Simulation summary

P21/c La2SiO5(010) on Fm-3m PbTe(100) was studied in r²SCAN+rVV10 with HSE06 band edges, where its VBO (film − the substrate) equals -2.50 eV.